DFT results

- Al substituting for Si at the (211) twin boundary in C11b MoSi2, one solute atom per 0.85 nm²: RPBE (remark: not checked against measurements) solute segregation energy to the energetically preferred site from a substitutional site in bulk MoSi₂ (negative if bound) -0.58 eV